Computed values

* NiRhCu₆ (space group P4/mmm, No. 123): DFT-r2SCAN reflectivity (450 nm) 60 %, reflectivity (550 nm) 58 %, reflectivity (633 nm) 60 %, reflectivity (650 nm) 61 %
* Fe₃Ni₂Pt₂ (space group C2/m, No. 12): DFT-r2SCAN modulus of elasticity in shear 64.7 GPa, Young's modulus 176 GPa, Poisson coefficient 0.36, calculated density 12.6 g/cm³, bulk modulus −V(∂P/∂V) 206 GPa, AU 1.9